Computed values

When an adlayer of atomic Br on Si-terminated Mo5Si3(110) (1.01 nm² cell) is calculated with harmonic free energies on optB88-vdW//rev-vdW-DF2 (remark: not checked against measurements; rough, and ignores reactions), the thermodynamic equilibrium coverage (T = 200 °C, p = 10 Pa Br2) is 8.0 per nm², the thermodynamic equilibrium coverage (T = 300 °C, p = 10 Pa Br2) is 7.0 per nm² and the thermodynamic equilibrium coverage (T = 400 °C, p = 10 Pa Br2) is 7.0 per nm².